DFT results

[r2SCAN] InGa₂N₃ in Pmn2₁, Cd dopant on an In site, substitution level 1/4 (remark: doubtful: the moment doesn't fit the electron count, so bands are partly filled on this k-mesh): calculated largest spacing between adjacent energy levels near the Fermi level = 0.583 eV, calculated energy gap between occupied and unoccupied states = 0.000 eV